According to LAK on r2SCAN geometries, an O atom (bonded to 2 In and 2 Zn; 3.42 Å from the defect) at interstitial H (charge -1; as a hydroxyl; nearest metals Ga at 2.3 Å, Ga at 2.4 Å, Zn at 2.4 Å, In at 2.6 Å and Zn at 2.7 Å) in InGaZnO₄ in the amorphous state (remark: such values missed their lab check; a learned potential made the glass; it may ionize in a larger cell; metals trap two of the electrons, and in HSE06 such forms are almost never as stable as charge +1; includes a lasting rearrangement of the glass) has a ¹⁷O NMR quadrupolar coupling parameter C_Q of 3.08 MHz.